Calculations on TaCr₂LaBa₂O₈ (space group P4/mmm) with r2SCAN+U yield a bulk-to-shear modulus ratio of 1.48, a longitudinal sound velocity of 6.05 km/s, a transverse sound velocity of 3.61 km/s, an average acoustic velocity of 3.99 km/s, a Debye temperature of 497 K and a minimum lattice thermal conductivity of 1.3 W/m-K.
With r2SCAN, we obtain for the Ta-Nb-V-Mo compound TaNbVMo (space group Imm2) (remark: metallic, and in good metals electrons carry most of the heat) a bulk-to-shear modulus ratio of 3.59, a longitudinal sound velocity of 4.94 km/s, a transverse sound velocity of 2.23 km/s, an average acoustic velocity of 2.51 km/s, a Debye temperature of 295 K and a minimum lattice thermal conductivity of 0.81 W/m-K.
With r2SCAN, we obtain for the lanthanum nickel nitride La₄Ni₂N (space group C2/m) (remark: metallic, and in good metals electrons carry most of the heat) a bulk-to-shear modulus ratio of 2.88, a longitudinal sound velocity of 3.31 km/s, a transverse sound velocity of 1.61 km/s, an average acoustic velocity of 1.81 km/s, a Debye temperature of 188 K and a minimum lattice thermal conductivity of 0.44 W/m-K.
Calculations on FeIrO4 (space group I41md) with r2SCAN+U yield a bulk-to-shear modulus ratio of 2.53, a longitudinal sound velocity of 6.49 km/s, a transverse sound velocity of 3.30 km/s, an average acoustic velocity of 3.70 km/s, a Debye temperature of 502 K and a minimum lattice thermal conductivity of 1.5 W/m-K.
Calculations on CaSr₂PN (space group P4/mmm) with r2SCAN yield a bulk-to-shear modulus ratio of 1.23, a longitudinal sound velocity of 5.80 km/s, a transverse sound velocity of 3.62 km/s, an average acoustic velocity of 3.99 km/s, a Debye temperature of 411 K and a minimum lattice thermal conductivity of 0.87 W/m-K.
With r2SCAN, we obtain for Zr6RhTe2 (space group P-62m) (remark: metallic, and in good metals electrons carry most of the heat) a bulk-to-shear modulus ratio of 2.01, a longitudinal sound velocity of 5.14 km/s, a transverse sound velocity of 2.81 km/s, an average acoustic velocity of 3.14 km/s, a Debye temperature of 335 K and a minimum lattice thermal conductivity of 0.77 W/m-K.
With r2SCAN, we obtain for the yttrium scandium platinum silicide YScPt₄Si₂ (space group Amm2) (remark: metallic, and in good metals electrons carry most of the heat) a bulk-to-shear modulus ratio of 2.38, a longitudinal sound velocity of 4.77 km/s, a transverse sound velocity of 2.48 km/s, an average acoustic velocity of 2.77 km/s, a Debye temperature of 324 K and a minimum lattice thermal conductivity of 0.83 W/m-K.
Calculations on the europium indium oxide Eu₃InO (space group Pm3̄m) with r2SCAN+rVV10 (remark: metallic, and in good metals electrons carry most of the heat) yield a bulk-to-shear modulus ratio of 2.01, a longitudinal sound velocity of 3.36 km/s, a transverse sound velocity of 1.84 km/s, an average acoustic velocity of 2.05 km/s, a Debye temperature of 209 K and a minimum lattice thermal conductivity of 0.46 W/m-K.
Calculations on the Ti-Pd-Pt compound TiPd₃Pt₄ (space group I4/mmm) with r2SCAN (remark: metallic, and in good metals electrons carry most of the heat) yield a bulk-to-shear modulus ratio of 3.01, a longitudinal sound velocity of 4.54 km/s, a transverse sound velocity of 2.18 km/s, an average acoustic velocity of 2.45 km/s, a Debye temperature of 296 K and a minimum lattice thermal conductivity of 0.81 W/m-K.
Calculations on V2RhGa (space group I4/mmm) with r2SCAN (remark: metallic, and in good metals electrons carry most of the heat) yield a bulk-to-shear modulus ratio of 2.13, a longitudinal sound velocity of 6.22 km/s, a transverse sound velocity of 3.34 km/s, an average acoustic velocity of 3.73 km/s, a Debye temperature of 467 K and a minimum lattice thermal conductivity of 1.3 W/m-K.
With r2SCAN, we obtain for the zirconium nickel tin hydride Zr₆NiSn₂H₁₀ (space group P6̄2c) (remark: metallic, and in good metals electrons carry most of the heat) a bulk-to-shear modulus ratio of 2.28, a longitudinal sound velocity of 5.48 km/s, a transverse sound velocity of 2.88 km/s, an average acoustic velocity of 3.22 km/s, a Debye temperature of 431 K and a minimum lattice thermal conductivity of 1.3 W/m-K.
With r2SCAN, we obtain for the Ni-Rh-Cu compound NiRh₆Cu (space group C2/m) (remark: metallic, and in good metals electrons carry most of the heat) a bulk-to-shear modulus ratio of 2.05, a longitudinal sound velocity of 5.99 km/s, a transverse sound velocity of 3.26 km/s, an average acoustic velocity of 3.63 km/s, a Debye temperature of 458 K and a minimum lattice thermal conductivity of 1.2 W/m-K.